Simulation summary

Within PET-OMat-S (machine-learned potential), Rb<sub>5</sub>CuSe<sub>3</sub> in P-62m ((11-20) in-plane biaxial strain of +1%) is found to have a lowest optical phonon at the zone centre (negative if imaginary) of 25.96 cm⁻¹.
hexagonal lanthanum oxide in P-3m1 (+3% equibiaxial strain in (0001), other strain components zero) was studied in PBE+D3(BJ), where its lowest optical phonon at the zone centre (negative if imaginary) equals 97.17 cm⁻¹.